DFT results

At the rev-vdW-DF2 with HSE06 band edges level, the Ta_i defect in alpha-Ga2O3 [R-3c] (with the pure elements as reservoirs) (remark: a lower state may be missing; an unsure finite-size correction; not checked against measurements) shows an E_form (EF at midgap) of -1.30 eV and a ground-state defect charge for EF − EV = Eg/2 of 5 e. According to HSE06, the Ru_i defect in GaN (remark: a lower state may be missing; less sure for a partly filled d or f shell; the host's gap may be too narrow; this method missed its lab check) has a (2+/0) level relative to the valence band maximum of 2.56 eV and a (2+/0) level's depth below the conduction band minimum of 0.65 eV. According to PBE0-D3(BJ)//ωB97X-D3(BJ), the gas-phase dissociative electron attachment e⁻ + PhPO3H2 → C6H6O2P⁻ (SMILES O=[P](O)c1ccccc1) + OH (parent molecule: phenylphosphonic acid) (remark: not checked against measurements) has a thermochemical reaction threshold ΔE(0 K) of 2.92 eV. At the transition-state theory on HSE06-D3(BJ)//r2SCAN+rVV10 level, the reaction O-InMe2* + H2O → O-InMe(OH)* + CH4 (co-reactant's ligand exchange; following O-H* + InMe3 → O-InMe2* + CH4; the grafted In is bonded to one O and one OH of the surface) on wurtzite ZnO(0001) with a bridging hydroxyl coverage of 5.6 OH/nm² (1.08 nm² cell) (remark: r2SCAN+rVV10 missed its lab check on barriers; the polar slab has an unscreened field) shows a decadic logarithm of the rate per available site in 1/s, from the gas phase over the barrier, at 1 Torr and 300 °C of 1.4, a decadic logarithm of the rate per available site in 1/s, from the gas phase over the barrier, at 1 Torr and 400 °C of 1.3, a log k (base 10, s⁻¹) referenced to the adsorbed state, T = 100 °C of -2.1, a log k (base 10, s⁻¹) referenced to the adsorbed state, T = 200 °C of 1.0, a log k (base 10, s⁻¹) referenced to the adsorbed state, T = 300 °C of 2.9 and a log k (base 10, s⁻¹) referenced to the adsorbed state, T = 400 °C of 4.3. According to RPBE//rev-vdW-DF2, Ru(CO)3* → Ru(CO)2* + CO* on Ru(10-15) (remark: this method puts whole depositions too far uphill) has a reaction energy E_rxn, non-interacting separate adsorbates of -0.12 eV. At the PBE0-D3(BJ)//ωB97X-D3(BJ) level, dissociative electron attachment to gas-phase GeH(CF3) yielding H⁻ and Ge(CF3) (remark: not checked against measurements) shows a thermochemical reaction threshold ΔE(0 K) of 2.23 eV. At the r2SCAN+rVV10 with spin–orbit coupling level, nitrogen ad-atom on a single freestanding sheet of 2H-phase MoTe2 (remark: the same atoms are lower as another defect; such values missed their lab check) shows a (0/-) level relative to the valence band maximum of 0.84 eV, a (0/-) level's depth below the conduction band minimum of 0.19 eV and an absolute (0/-1) transition level (vacuum level = 0) of -4.10 eV. At the ωB97X-D3(BJ) level, gaseous RuI(CO)⁺ (triplet, cation of: carbonyliodoruthenium) shows an ω_1 (harmonic, 6 modes in ascending order) of 92 cm-1, an ω_2 (harmonic, 6 modes in ascending order) of 285 cm-1, an ω_3 (harmonic, 6 modes in ascending order) of 395 cm-1, an ω_4 (harmonic, 6 modes in ascending order) of 448 cm-1, an ω_5 (harmonic, 6 modes in ascending order) of 488 cm-1 and an ω_6 (harmonic, 6 modes in ascending order) of 2239 cm-1. At the transition-state theory on HSE06-D3(BJ)//r2SCAN+rVV10 level, the reaction O-H* + MoCl5 → O-MoCl4* + HCl at a full inhibitor layer of acetylacetone (enol) (bound by Hacac + OH* → C5H7O2* + H2O; 3.3 per nm²), less one molecule per cell, on amorphous HfO2 with 6.7 OH per nm² (1.19 nm² cell, gas at 10 Pa) (remark: not checked against measurements; one patch of a glass that a learned potential made; with estimated vibrations) shows a log10 of the backward rate constant (s⁻¹) at 400 °C of 5.8 and a base-10 logarithm of the reactive sticking coefficient, 400 °C of -0.8. According to LAK on r2SCAN geometries, an In atom (with a share of the trapped electrons; neighbours O at 2.11, 2.26 and 2.28 Å; nearest metal In at 3.06 Å; 1.67 Å from the defect) at an O vacancy (charge 0; the missing O was bonded to 4 In; nearest metals In at 1.7 Å, In at 2.2 Å, In at 2.3 Å, In at 2.6 Å and Zn at 3.1 Å) in indium zinc oxide (amorphous, 1 In per 1 Zn) (remark: such values missed their lab check, which had only other elements; a learned potential made the glass; includes a lasting rearrangement of the glass) has a ¹¹⁵In quadrupole coupling C_Q (eQV_zz/h) of 276 MHz and a quadrupolar asymmetry parameter ηQ of 0.53. According to HSE06 on r2SCAN+rVV10 geometries, wurtzite Al0.67Sc0.33N with Ge on 18.8% of the cation sites and compensating vacancies on 6.25% of the cation sites (stress-free, one quasi-random Al20Sc16Ge9N48 cell, uniform polarization reversal through the layered hexagonal structure) (remark: not checked against measurements) has an energy barrier to polarisation reversal, ΔEb of 122.7 meV per formula unit. According to rev-vdW-DF2//r2SCAN+rVV10, the reaction Mo(cht)(CO)3 → Mo(cht)(CO)2* + CO (Mo(cht)(CO)3 = tricarbonyl(cycloheptatriene)molybdenum) at a full inhibitor layer of (dimethylamino)trimethylsilane (bound by SiMe3(NMe2) + H* → SiC3H9* + C2H7N; 2.8 per nm²) on amorphous SiO2 surface with an OH density of 4.1 nm⁻² (1.45 nm² cell) (remark: not checked against measurements; one patch of a glass that a learned potential made; the slab has a lower form) has an energy of the separated products relative to the separated reactants of 1.90 eV. According to TASK, H_i near the interface of Si0.5Ge0.5 pseudomorphically grown on Si(001) (8.1 Å into the Si0.5Ge0.5 from interface 1, bonded to 1 Ge + 1 Si at charge +1, bonded to 1 Si at charge -1) (remark: one site in one model; one charge is only metastable; the same calculation in HSE06 missed its lab check) has a Fermi level position above the Si0.5Ge0.5 VBM where the stable charge state changes between 0 and -1 of -0.16 eV. At the PBEsol ΔSCF on r2SCAN geometries level, H_i–N_i in AlN (charge 0, atom: Al with 5 N at 1.87 to 2.10 Å, 1.9 Å from the defect) (remark: such values missed their lab check, which had only other elements) shows an Al 2p XPS chemical shift relative to the defect-free host of 0.04 eV. At the scalar-relativistic ωB97M-V level, the He + Sb system (two neutral atoms in free space) (lowest electronic state found, head-on collision, by centre-of-mass energy) (remark: not checked against measurements) shows a minimum internuclear distance at a collision energy of 1000 eV of 0.2854 Å and a minimum internuclear distance at a collision energy of 3000 eV of 0.1624 Å. According to ωB97M-V//ωB97X-D3(BJ), the product complex of the gas-phase protolysis RuCp2 + CH3OH → Ru(CH3O)Cp + CpH (singlet) (remark: not checked against measurements) has a relative enthalpy at 298 K (vs. separated reactants) of 151.6 kJ/mol.